{"formula": "inverse perovskite InSc₃N", "case": "(100) surface plane", "xc": "r²SCAN", "remark": "on the Sc2N side of (100), next to Sc", "energy of H2O's fragments side by side in r2SCAN [eV]": -3.08}
{"formula": "Hf₂CBi", "sg": "P6₃/mmc", "case": "(0001) surface plane", "xc": "r²SCAN", "remark": "on the Hf side of (0001), next to Hf", "energy of H2O's fragments side by side in r2SCAN [eV]": -4.41}
{"formula": "RuMnAs₂", "sg": "P2₁/m", "case": "(101̄) surface plane", "xc": "r²SCAN", "remark": "on (10−1), next to Mn", "energy of H2O's fragments side by side in r2SCAN [eV]": -0.61}
{"formula": "TlPd", "sg": "P6₃/mmc", "case": "(112̄0) surface plane", "xc": "r²SCAN", "remark": "on (11−20), O next to Tl, H to Pd", "energy of H2O's fragments side by side in r2SCAN [eV]": -0.40}
{"formula": "Zr₂Hf₂N₃", "sg": "C2/m", "case": "(001) surface plane", "xc": "r²SCAN", "remark": "on (001), next to Hf and Zr", "energy of H2O's fragments side by side in r2SCAN [eV]": -4.00}
{"formula": "AlB2-type manganese diboride", "case": "(0001) surface plane", "xc": "r²SCAN", "remark": "on (0001), O next to Mn, H to B", "energy of H2O's fragments side by side in r2SCAN [eV]": -1.38}
{"formula": "Zn₂AuAg", "sg": "Fm3̄m", "case": "(110) surface plane", "xc": "r²SCAN", "remark": "on (110), O next to Zn, H to Au and Zn", "energy of H2O's fragments side by side in r2SCAN [eV]": -0.36}
{"formula": "TiZr₄HfSi₄", "sg": "P4/m", "case": "(121) surface plane", "xc": "r²SCAN", "remark": "on (121), O next to Hf and Zr, H to Ti and Zr", "energy of H2O's fragments side by side in r2SCAN [eV]": -3.56}
{"formula": "Bi₂Zr₃Te", "sg": "Cmcm", "case": "(010) surface plane", "xc": "r²SCAN", "remark": "on (010), next to Zr", "energy of H2O's fragments side by side in r2SCAN [eV]": -3.41}
{"formula": "HfNbNi6", "sg": "Pmm2", "case": "(001) surface", "xc": "r²SCAN", "remark": "on the first side of (001), O next to Hf and Ni, H to Ni", "energy of H2O's fragments side by side in r2SCAN [eV]": -1.94}
{"formula": "GaCo₈Hf₃", "sg": "R3m", "case": "(0001) surface plane", "xc": "r²SCAN", "remark": "on the Ga side of (0001), next to Co and Hf", "energy of H2O's fragments side by side in r2SCAN [eV]": -1.32}
{"formula": "FeCo2B", "sg": "Pnma", "case": "(110) surface", "xc": "r²SCAN", "remark": "on (110), next to Co and Fe", "energy of H2O's fragments side by side in r2SCAN [eV]": -1.54}
{"formula": "TaHf₂C₃", "sg": "P3̄m1", "case": "(101̄2) surface plane", "xc": "r²SCAN", "remark": "on (10−12), O next to Hf, H to C", "energy of H2O's fragments side by side in r2SCAN [eV]": -1.21}
{"formula": "IrTiGe", "sg": "Pnma", "case": "(210) surface plane", "xc": "r²SCAN", "remark": "on (210), O next to Ti, H to Ir", "energy of H2O's fragments side by side in r2SCAN [eV]": -1.94}
{"formula": "Fe3InGe2", "sg": "P6/mmm", "case": "(0001) surface", "xc": "r²SCAN", "remark": "on the Fe3In side of (0001), next to Fe", "energy of H2O's fragments side by side in r2SCAN [eV]": -1.39}
{"formula": "Ta₃Si₂N", "sg": "P4₁32", "case": "(221) surface plane", "xc": "r²SCAN", "remark": "on the SiN side of (221), O next to Ta, H to N", "energy of H2O's fragments side by side in r2SCAN [eV]": -1.80}